Computed values

Formula; Symmetry; System; Method; Remark; Result
amorphous InGaZnO_x (In/Ga/Zn molar ratio 2/1/2); -; "In atom (neighbours O at 2.03, 2.06, 2.08 and 2.08 Å; nearest metal Zn at 3.03 Å), pristine structure from quench run 4"; LAK ΔSCF on r²SCAN geometries; "not checked against measurements; a learned potential made the glass"; In 3d XPS binding energy shift vs. the mean over In atoms in the defect-free film 0.15 eV
amorphous InGaZnO4 (a-InGaZnO4); -; "In atom (with a share of the trapped electrons; neighbours O at 2.14, 2.32, 2.46 and 2.47 Å; nearest metal Zn at 3.04 Å; 2.65 Å from the defect) at interstitial H (charge -1; as a hydroxyl; nearest metals Zn at 2.3 Å, Zn at 2.5 Å, Zn at 2.6 Å, In at 2.7 Å and Ga at 3.3 Å)"; r²SCAN ΔSCF; "not checked against measurements; a learned potential made the glass; it may ionize in a larger cell; metals trap two of the electrons, and in HSE06 such forms are almost never as stable as charge +1; without the cell's charged background, about 0.2 eV higher per unit of positive charge"; In 3d XPS binding energy shift vs. the mean over In atoms in the defect-free film -0.77 eV
amorphous In-Ga-Zn oxide (In:Ga:Zn = 10:1:1); -; "In atom (neighbours O at 1.98, 2.05, 2.08 and 2.10 Å; nearest metal Ga at 3.17 Å; 3.45 Å from the defect) at interstitial H (charge +1; as a hydroxyl; nearest metals In at 2.6 Å, In at 2.6 Å, Ga at 2.7 Å, In at 3.1 Å and Zn at 3.2 Å)"; LAK ΔSCF on r²SCAN geometries; "not checked against measurements; a learned potential made the glass; without the cell's charged background, about 0.2 eV higher per unit of positive charge"; In 3d XPS binding energy shift vs. the mean over In atoms in the defect-free film 0.22 eV
amorphous In2O3 (a-In2O3); -; "In atom (neighbours O at 2.08, 2.13, 2.31, 2.40 and 2.61 Å; H at 1.81 Å; nearest metal In at 3.22 Å; 1.81 Å from the defect) at an O vacancy holding one H (charge +1; as H on metal; the missing O was bonded to 3 In; nearest metals In at 1.9 Å, In at 2.3 Å, In at 2.4 Å, In at 3.4 Å and In at 4.0 Å)"; LAK ΔSCF on r²SCAN geometries; "not checked against measurements; a learned potential made the glass; without the cell's charged background, about 0.2 eV higher per unit of positive charge"; In 3d XPS binding energy shift vs. the mean over In atoms in the defect-free film 0.46 eV
amorphous In-Ga-Zn oxide (In:Ga:Zn = 2:1:1); -; "In atom (neighbours O at 2.09, 2.16, 2.17, 2.24 and 2.33 Å; H at 1.88 Å; nearest metal Ga at 3.07 Å; 1.88 Å from the defect) at interstitial H (charge -1; as H on metal; nearest metals In at 1.9 Å, In at 1.9 Å, In at 2.9 Å, Zn at 3.3 Å and Ga at 3.4 Å)"; LAK ΔSCF on r²SCAN geometries; "not checked against measurements; a learned potential made the glass; usually not the lowest form at this charge; without the cell's charged background, about 0.2 eV higher per unit of positive charge"; In 3d XPS binding energy shift vs. the mean over In atoms in the defect-free film -0.30 eV
amorphous In-Ga-Zn oxide (In:Ga:Zn = 1:1:2); -; "In atom (neighbours O at 2.09, 2.10, 2.12, 2.18 and 2.21 Å; nearest metal Zn at 3.20 Å; 3.52 Å from the defect) at an O vacancy (charge +2; the missing O was bonded to 1 In, 1 Ga and 2 Zn; nearest metals Zn at 2.4 Å, Zn at 2.4 Å, Ga at 2.6 Å, Zn at 3.3 Å and Ga at 3.4 Å)"; r²SCAN ΔSCF; "not checked against measurements; a learned potential made the glass; includes a lasting rearrangement of the glass; without the cell's charged background, about 0.2 eV higher per unit of positive charge"; In 3d XPS binding energy shift vs. the mean over In atoms in the defect-free film -0.47 eV
amorphous InGaZnO_x (In/Ga/Zn molar ratio 3/1/2); -; "In atom (with a share of the trapped electrons; neighbours O at 2.19, 2.20 and 2.21 Å; nearest metal Zn at 2.75 Å; 1.45 Å from the defect) at an O vacancy (charge 0; the missing O was bonded to 1 In, 1 Ga and 2 Zn; nearest metals In at 1.4 Å, Zn at 1.8 Å, Zn at 2.6 Å, Ga at 3.0 Å and Ga at 3.6 Å)"; LAK ΔSCF on r²SCAN geometries; "not checked against measurements; a learned potential made the glass"; In 3d XPS binding energy shift vs. the mean over In atoms in the defect-free film -0.20 eV
amorphous indium zinc oxide with an atomic In:Zn ratio of 5:1; -; "In atom (with a share of the trapped electrons; neighbours O at 2.12, 2.16 and 2.23 Å; nearest metal In at 2.84 Å; 2.12 Å from the defect) at an O vacancy (charge 0; the missing O was bonded to 4 In; nearest metals In at 2.1 Å, In at 2.2 Å, In at 2.6 Å, In at 2.7 Å and Zn at 3.3 Å)"; r²SCAN ΔSCF; "not checked against measurements; a learned potential made the glass; the structure isn't a minimum in HSE06"; In 3d XPS binding energy shift vs. the mean over In atoms in the defect-free film 0.01 eV
amorphous indium zinc oxide with an atomic In:Zn ratio of 1:5; -; "In atom (with a share of the trapped electrons; neighbours O at 2.19, 2.20, 2.23 and 2.28 Å; nearest metal Zn at 2.91 Å; 1.93 Å from the defect) at an O vacancy (charge 0; the missing O was bonded to 3 In; nearest metals In at 1.8 Å, In at 1.9 Å, In at 2.3 Å, Zn at 3.1 Å and Zn at 3.2 Å)"; HSE06 ΔSCF on r²SCAN geometries; "not checked against measurements; a learned potential made the glass"; In 3d XPS binding energy shift vs. the mean over In atoms in the defect-free film 0.11 eV
amorphous InGaZnO_x (In/Ga/Zn molar ratio 5/1/6); -; "In atom (with a share of the trapped electrons; neighbours O at 2.15, 2.17 and 2.18 Å; nearest metal Zn at 2.67 Å; 4.34 Å from the defect) at interstitial H (charge -1; as a hydroxyl; nearest metals In at 2.6 Å, In at 2.7 Å, In at 2.7 Å, Zn at 2.8 Å and Ga at 2.9 Å)"; r²SCAN ΔSCF; "not checked against measurements; a learned potential made the glass; metals trap two of the electrons, and in HSE06 such forms are almost never as stable as charge +1; includes a lasting rearrangement of the glass; without the cell's charged background, about 0.2 eV higher per unit of positive charge"; In 3d XPS binding energy shift vs. the mean over In atoms in the defect-free film -0.11 eV
CuAu-I ordered In0.5Ga0.5As; P-4m2, tetragonal; interstitial H atom, In and Ga in alternate (001) planes (the real alloy is mostly random), charge +1, atom: In with 4 As at 2.61 to 2.65 Å, 4.2 Å from the defect; PBEsol ΔSCF on r²SCAN geometries; "such values missed their lab check, which had only other elements; one k-point can split like atoms by about 0.3 eV"; EB(In 3d) − EB(In 3d, perfect crystal) 0.24 eV
cation-terminated In0.5Ga0.5As(001) capped with Al2O3; -; "In atom (bonded to 3 O at 2.08 to 2.29 Å and 2 As at 2.64 to 2.76 Å; 0.3 Å into the In0.5Ga0.5As from the interface) in a stack"; PBEsol ΔSCF on HSE06 geometries; "atoms' shifts narrowly missed their lab check; one small model of the interface; the alloy is an ordered stand-in"; "In 3d binding energy shift relative to the average inside the In0.5Ga0.5As layer -0.06 eV; ΔEB(In 3d, initial state) relative to the In0.5Ga0.5As interior mean -0.53 eV; ΔBE(In 3d) from final-state screening (vs. In0.5Ga0.5As interior average) 0.47 eV"
amorphous InGaZnO_x (In/Ga/Zn molar ratio 2/2/1); -; "In atom (neighbours O at 2.12, 2.13, 2.13, 2.14, 2.34 and 2.61 Å; nearest metal Ga at 3.18 Å), pristine structure from quench run 1"; LAK ΔSCF on r²SCAN geometries; "not checked against measurements; a learned potential made the glass"; In 3d XPS binding energy shift vs. the mean over In atoms in the defect-free film 0.23 eV
amorphous In-Ga-Zn oxide (In:Ga:Zn = 3:1:1); -; "In atom (with a share of the trapped electrons; neighbours O at 2.16, 2.19, 2.29 and 2.33 Å; nearest metal In at 2.81 Å; 3.61 Å from the defect) at interstitial H (charge -1; as a hydroxyl; nearest metals In at 2.5 Å, Zn at 2.7 Å, In at 2.7 Å, In at 2.8 Å and In at 3.1 Å)"; LAK ΔSCF on r²SCAN geometries; "not checked against measurements; a learned potential made the glass; it may ionize in a larger cell; metals trap two of the electrons, and in HSE06 such forms are almost never as stable as charge +1; includes a lasting rearrangement of the glass; without the cell's charged background, about 0.2 eV higher per unit of positive charge"; In 3d XPS binding energy shift vs. the mean over In atoms in the defect-free film -0.50 eV
amorphous In-Zn oxide (In:Zn = 1:1); -; "In atom (neighbours O at 2.05, 2.09, 2.14, 2.18 and 2.32 Å; nearest metal Zn at 2.99 Å; 2.54 Å from the defect) at an O vacancy (charge +2; the missing O was bonded to 3 In and 1 Zn; nearest metals Zn at 2.1 Å, In at 2.2 Å, In at 2.5 Å, In at 2.7 Å and Zn at 3.4 Å)"; r²SCAN ΔSCF; "not checked against measurements; a learned potential made the glass; without the cell's charged background, about 0.2 eV higher per unit of positive charge"; In 3d XPS binding energy shift vs. the mean over In atoms in the defect-free film 0.34 eV
amorphous indium gallium oxide with an atomic In:Ga ratio of 3:1; -; "In atom (with a share of the trapped electrons; neighbours O at 2.07, 2.09, 2.09 and 2.31 Å; nearest metal Ga at 2.79 Å; 1.86 Å from the defect) at an O vacancy (charge 0; the missing O was bonded to 3 In and 1 Ga; nearest metals Ga at 1.6 Å, In at 1.9 Å, In at 2.4 Å, In at 2.5 Å and In at 3.7 Å)"; LAK ΔSCF on r²SCAN geometries; "not checked against measurements; a learned potential made the glass"; In 3d XPS binding energy shift vs. the mean over In atoms in the defect-free film -0.33 eV
amorphous InGaZnO_x (In/Ga/Zn molar ratio 3/2/1); -; "In atom (with a share of the trapped electrons; neighbours O at 2.20, 2.21, 2.30, 2.31 and 2.33 Å; nearest metal In at 2.85 Å; 4.74 Å from the defect) at interstitial H (charge -1; as a hydroxyl; nearest metals Zn at 2.6 Å, Ga at 2.6 Å, In at 2.8 Å, Ga at 2.9 Å and Zn at 3.3 Å)"; HSE06 ΔSCF on r²SCAN geometries; "not checked against measurements; a learned potential made the glass; metals trap two of the electrons, and in HSE06 such forms are almost never as stable as charge +1; includes a lasting rearrangement of the glass; without the cell's charged background, about 0.2 eV higher per unit of positive charge"; In 3d XPS binding energy shift vs. the mean over In atoms in the defect-free film -0.50 eV
amorphous indium zinc oxide with an atomic In:Zn ratio of 1:2; -; "In atom (neighbours O at 2.03, 2.08, 2.13 and 2.14 Å; nearest metal Zn at 2.94 Å; 2.15 Å from the defect) at an O vacancy (charge +2; the missing O was bonded to 4 In; nearest metals In at 2.1 Å, In at 2.2 Å, In at 2.4 Å, In at 2.8 Å and Zn at 3.0 Å)"; r²SCAN ΔSCF; "not checked against measurements; a learned potential made the glass; includes a lasting rearrangement of the glass; without the cell's charged background, about 0.2 eV higher per unit of positive charge"; In 3d XPS binding energy shift vs. the mean over In atoms in the defect-free film 0.52 eV
amorphous indium gallium oxide with an atomic In:Ga ratio of 1:2; -; "In atom (with a share of the trapped electrons; neighbours O at 2.22, 2.27, 2.29, 2.31, 2.35 and 2.44 Å; nearest metal Ga at 2.62 Å; 2.78 Å from the defect) at interstitial H (charge -1; as a hydroxyl; nearest metals Ga at 2.3 Å, Ga at 2.6 Å, Ga at 2.7 Å, In at 2.8 Å and Ga at 3.1 Å)"; r²SCAN ΔSCF; "not checked against measurements; a learned potential made the glass; metals trap two of the electrons, and in HSE06 such forms are almost never as stable as charge +1; includes a lasting rearrangement of the glass; without the cell's charged background, about 0.2 eV higher per unit of positive charge"; In 3d XPS binding energy shift vs. the mean over In atoms in the defect-free film -0.41 eV
amorphous InGaZnO_x (In/Ga/Zn molar ratio 4/2/3); -; "In atom (neighbours O at 2.08, 2.12, 2.13, 2.24 and 2.25 Å; nearest metal Ga at 3.19 Å; 2.34 Å from the defect) at an O vacancy (charge +2; the missing O was bonded to 2 In and 1 Ga; nearest metals In at 2.3 Å, In at 2.3 Å, Ga at 2.4 Å, Zn at 2.6 Å and Zn at 3.4 Å)"; HSE06 ΔSCF on r²SCAN geometries; "not checked against measurements; a learned potential made the glass; without the cell's charged background, about 0.2 eV higher per unit of positive charge"; In 3d XPS binding energy shift vs. the mean over In atoms in the defect-free film 0.69 eV
amorphous In-Ga-Zn oxide (In:Ga:Zn = 2:1:3); -; "In atom (with a share of the trapped electrons; neighbours O at 2.09, 2.16, 2.29 and 2.58 Å; nearest metal In at 2.76 Å; 2.74 Å from the defect) at an O vacancy holding one H (charge -1; as H on metal; the missing O was bonded to 1 In and 2 Zn; nearest metals Zn at 1.9 Å, Zn at 2.2 Å, In at 2.4 Å, In at 2.8 Å and Zn at 3.1 Å)"; HSE06 ΔSCF on r²SCAN geometries; "not checked against measurements; a learned potential made the glass; it may ionize in a larger cell; metals trap two of the electrons, and in HSE06 such forms are almost never as stable as charge +1; without the cell's charged background, about 0.2 eV higher per unit of positive charge"; In 3d XPS binding energy shift vs. the mean over In atoms in the defect-free film -0.28 eV